single-layer HfSe2 contacted by graphite by r²SCAN+rVV10 => unrelaxed work of separation 0.289 J/m², spacing 3.547 Å, work function of the contact 4.306 eV, change of vacuum level on adding the sheet 0.675 eV
film of Ni3B(011) [Pnma] on GeTe(11-20) [R3m] by r²SCAN+rVV10 => shortest distance across 2.28 Å, interface dipole 0.17 eV
BaTiO3(11-20) [R3m] covered by Si(110) [Fd-3m] by r²SCAN+rVV10 with HSE06 band edges => valence offset (film less substrate) 3.00 eV, conduction offset (film less substrate) 0.45 eV
Tl(0001) bonded to wurtzite-type GaN(11−20) by r²SCAN+rVV10 with HSE06 band edges => electron barrier 1.12 eV
film of TiO2(110) [P4_2/mnm] on CdSe(110) [F-43m] by r²SCAN+rVV10 => work of separation 0.28 J/m², shortest distance across 2.48 Å, interface dipole -0.49 eV
monolayer GaSe on NbC(100) by r²SCAN+rVV10 => unrelaxed work of separation 0.593 J/m², spacing 2.961 Å, work function of the contact 3.712 eV, change of vacuum level on adding the sheet 0.026 eV
VNi2/4H-SiC(000-1) Schottky junction by r²SCAN with HSE06 band edges (remark: this method failed its lab check) => electron barrier 1.02 eV, hole barrier 2.12 eV
film of Cu2SnTe3(010) [Imm2] on GeS(100) [Pnma] by r²SCAN+rVV10 (remark: this method failed a lab check: work of separation) => work of separation 0.30 J/m²
LaSn3/InAlAs2(001) Schottky junction by r2SCAN meta-GGA => interface energy 0.14 J/m²
film of V3Ge(100) [Pm-3n] on PtCoO2(0001) [R-3m] by r²SCAN+rVV10 => work of separation 6.35 J/m², shortest distance across 2.48 Å, contact potential -1.06 eV
Cu(001) bonded to α-MoB-type WB(110) by r²SCAN+rVV10 => work of separation 3.35 J/m², work of adhesion (at most twice the metal's surface energy) 3.35 J/m², contact angle 49 degrees, spacing 1.53 Å
Ti2Ga/AlGaN2(0001) Schottky junction by r2SCAN meta-GGA => interface energy -0.52 J/m²
largely disordered LuW/a-Al2O3 interface, with 4.5 O/nm² at the interface by r²SCAN with HSE06 band edges (remark: a learned potential made the glass; doubtful) => hole barrier 5.12 eV
SbI3/phosphorene van der Waals heterostructure by r²SCAN+rVV10 => binding energy 13.51 meV/Å², spacing 3.615 Å, interface dipole -0.06 eV
CuCl(100) [F-43m] covered by SrTe(100) [Fm-3m] by r²SCAN+rVV10 with HSE06 band edges => valence offset (film less substrate) 0.01 eV, conduction offset (film less substrate) -0.15 eV
amorphous Hf0.8Sr0.2O1.8 on 4H-SiC by r2SCAN meta-GGA (remark: a learned potential made the glass) => insulator density 7.828 g/cm³, insulator's optical permittivity 3.767
Cmce BaSiN2(010) on F-43m AlP(110) by r²SCAN+rVV10 with HSE06 band edges => valence offset (film less substrate) 1.31 eV, conduction offset (film less substrate) 3.19 eV
SrHfO3/K0.5Ag0.5NbO3 (substrate: SrSnO3(001)) by a dielectric-dependent hybrid+SOC (remark: this method failed a lab check: barrier for electrons) => electron barrier from the first layer into the second -2.871 eV
Al(111) bonded to SiO2(001) (α-cristobalite type) by r²SCAN+rVV10 with HSE06 band edges => electron barrier 2.87 eV; vs experimental value: Al on SiO2 (amorphous): Schottky barrier for electrons = 3.25 eV (film, zero-field, Al/SiO2/Si stack, internal photoemission)
Nb(110) bonded to molybdite-type MoO3(100) by r²SCAN+rVV10 with HSE06 band edges => electron barrier 0.31 eV
Cl_i at the Ge/Si(110) heterointerface, 1.59×10¹⁴ cm⁻² by HSE06 hybrid DFT (remark: another sort of site lies lower) => energy relative to the main interface site (as an interstitial, in the interior of Si) 0.11 eV, energy relative to the main interface site (in place of Ge, in the first atomic layer of Ge) -0.02 eV, energy relative to the main interface site (as an interstitial, in the interface) 0.00 eV, energy relative to the main interface site (as an interstitial, in the interior of Ge) 0.01 eV
a-Si0.7Ti0.3O2/4H-SiC interface by r2SCAN meta-GGA (remark: a learned potential made the glass) => insulator density 2.359 g/cm³, insulator's optical permittivity 2.533
ZrPt3/AlAs(110) Schottky junction by r²SCAN with HSE06 band edges (remark: this method failed its lab check) => electron barrier 0.68 eV, hole barrier 1.31 eV
film of YF3(010) [Pnma] on YNiBi(110) [F-43m] by r²SCAN+rVV10 => work of separation 0.73 J/m², shortest distance across 2.29 Å, interface dipole -0.07 eV
Fdd2 Sr3P4(100) on F-43m AlSb(100) by r²SCAN+rVV10 with HSE06 band edges => valence offset (film less substrate) -0.46 eV, conduction offset (film less substrate) -0.51 eV
Ge/GaAsSb (Sb content 12.5%) (substrate: Ge(110)) by HSE06+SOC => hole barrier from the first layer into the second 0.364 eV, computed first layer's gap 0.716 eV, computed second layer's gap 1.075 eV
film of Co(111) [Fm-3m] on SrHBr(001) [P4/nmm] by r²SCAN+rVV10 => shortest distance across 2.53 Å, interface dipole 1.19 eV
Ta3Fe on amorphous ZrO2 by r²SCAN with HSE06 band edges (remark: a learned potential made the glass; doubtful) => hole barrier 4.009 eV
Ti3Cu4/Ga2AsP(110) Schottky junction by r²SCAN with HSE06 band edges (remark: this method failed its lab check) => electron barrier 1.00 eV, hole barrier 0.81 eV
Na/In2AsP(110) Schottky junction by r²SCAN with HSE06 band edges (remark: this method failed a lab check: a barrier's change between two contacts on one III–V crystal; this method failed a lab check: a barrier's change between two nitrides or other such compounds on Si or Ge) => electron barrier -0.27 eV, hole barrier 1.02 eV
Cmce CoGe2(110) on P63/mmc Hf2S(0001) by r²SCAN+rVV10 => work of separation 4.09 J/m², shortest distance across 2.34 Å, contact potential 0.01 eV
CaS(100) [Fm-3m] covered by Pb2ZrTiO6(110) [I4mm] [perovskite (100)] by r²SCAN+rVV10 with HSE06 band edges => valence offset (film less substrate) -1.02 eV